Simulation summary

Task: estimate the DD-RSH-CAM result for C_O in polar orthorhombic zirconium(IV) oxide (on the 4a site with 3 Zr + 1 O neighbours at a mean 2.23 Å).
Answer: (+4/+3) defect level above the top of the valence band 3.18 eV, (+4/+3) defect level below the bottom of the conduction band 3.29 eV, (+3/+2) defect level above the top of the valence band 3.66 eV, (+3/+2) defect level below the bottom of the conduction band 2.81 eV, (+2/0) defect level above the top of the valence band 3.67 eV and (+2/0) defect level below the bottom of the conduction band 2.79 eV

Task: estimate the scalar-relativistic CCSD(T) result for a neutral Y atom interacting with a neutral La atom in vacuum (lowest electronic state found, relative to the separate atoms) (remark: not checked against measurements).
Answer: potential energy of interaction with the atoms 0.35 Å apart 8426.9 eV, potential energy of interaction with the atoms 0.4 Å apart 5780.4 eV, potential energy of interaction with the atoms 0.45 Å apart 4148.3 eV, potential energy of interaction with the atoms 0.5 Å apart 3077.8 eV, potential energy of interaction with the atoms 0.7 Å apart 1034.0 eV and potential energy of interaction with the atoms 0.8 Å apart 630.1 eV